Computed values

[SevenNet-l3i5 (machine-learned potential)] Li12Bi3Sb (Imm2): highest zone-centre vibration of the computed cell = 402.4 cm⁻¹, energy of mixing from Li3Bi and Li3Sb in the P63/mmc structure = 0.588 meV/atom